tetragonal Li2Sn5 (P4/mbm, no. 127) (structure optimized with r2SCAN) was studied in DFT (PBEsol), where its Fermi velocity averaged over the Fermi surface equals 12.1 ×10⁵ m/s.